First-principles data

With the Bethe-Salpeter equation for an X-ray absorption spectrum (on r²SCAN's bands), we obtain for SO2Cl2 [Fdd2] (element: O) a cross-section at the first peak of the O K edge by the Bethe-Salpeter equation of 1.624 Mb.

Calculations on H3AsO3 [R-3] with the Bethe-Salpeter equation for an X-ray absorption spectrum (on r²SCAN's bands) yield a cross-section at the first peak of the O K edge by the Bethe-Salpeter equation of 2.084 Mb.

With the Bethe-Salpeter equation for an X-ray absorption spectrum (on r²SCAN's bands), we obtain for ClOF3 (chlorine oxide trifluoride) [P-1] a cross-section at the first peak of the O K edge by the Bethe-Salpeter equation of 2.637 Mb.

With the Bethe-Salpeter equation for an X-ray absorption spectrum (on r²SCAN's bands), we obtain for NdBi2O4I [P4/mmm] a cross-section at the first peak of the O K edge by the Bethe-Salpeter equation of 2.145 Mb.